Simulation summary

Task: estimate the HSE result for monoclinic SnCaSr₂S₄ (space group P2/m).
Answer: calculated band gap Eg 2.53 eV

Q: What does r²SCAN give for BiPtSe (space group P213)?
A: The calculated band gap Eg is 0.00 eV.
Experimentally, BiPtSe (pyrite type) has a band gap of 0 eV (a metal, no gap).

Task: estimate the HSE result for tetragonal CrKTe (space group P4/nmm).
Answer: calculated band gap Eg 1.10 eV

Task: estimate the r²SCAN result for triclinic W₁₁Pr₄Ra₉O₄₈ (space group P1) (spin polarisation off) (remark: 4f levels left out).
Answer: calculated band gap Eg 3.92 eV

Q: What does HSE give for ilmenite-type BiAgO₃?
A: The calculated band gap Eg is 0.00 eV.
When it is measured, the optical gap is 0.8 eV (diffuse reflectance).

Q: What does HSE give for tetragonal BiPbO₂F (space group P4/nmm)?
A: The calculated band gap Eg is 2.89 eV.

Q: What does HSE give for rhombohedral Pb₂CaTeO₆ (space group R-3)?
A: The calculated band gap Eg is 4.29 eV.

Task: estimate the HSE result for triclinic Si₃N₂H₆Br₆ (space group P1).
Answer: calculated band gap Eg 5.17 eV